{"formula": "a-InGaZnO4 (low density, 5.53 g/cc)", "case": "O atom (bonded to 1 In and 2 Ga; to 1 In, 2 Ga and 1 Zn without the defect; 2.85 Å from the defect) at interstitial H (charge -1; as a hydroxyl; nearest metals Ga at 2.4 Å, Zn at 2.5 Å, Ga at 2.7 Å, In at 2.9 Å and Zn at 3.0 Å)", "xc": "DFT (r2SCAN)", "remark": "such values missed their lab check; a learned potential made the glass; metals trap two of the electrons, and in HSE06 such forms are almost never as stable as charge +1; includes a lasting rearrangement of the glass; the sign means little, as η is near 1", "quadrupole coupling C_Q of ¹⁷O [MHz]": 4.42, "field-gradient asymmetry η": 0.92}